First-principles data

| compound | symmetry | functional | remark | hole effective mass m_h* harmonically averaged over directions [m₀] |
|---|---|---|---|---|
| In3Sc2YN6 | P3m1, No. 156 | DFT (r2SCAN) | - | 0.432 |
| CsNa2BiBr6 | R3 | TASK | - | 3.626 |
| Ga2InAg3S6 | C2/m, No. 12 | DFT (r2SCAN) | doubtful | 0.613 |
| HfRb2Cl2I4 | C2/m, No. 12 | DFT-PBEsol | doubtful | 1.165 |
| LuKTe2 | R-3m, No. 166 | BEEF-vdW | - | 0.312 |
| Nb2Ca2O7 | C2/m, No. 12 | DFT (r2SCAN) | doubtful | 1.921 |
| Li2In2STe3 | C2 | DFT (r2SCAN) | - | 0.417 |
| Li3Fr2I5 | C2/m, No. 12 | DFT-PBEsol | - | 0.831 |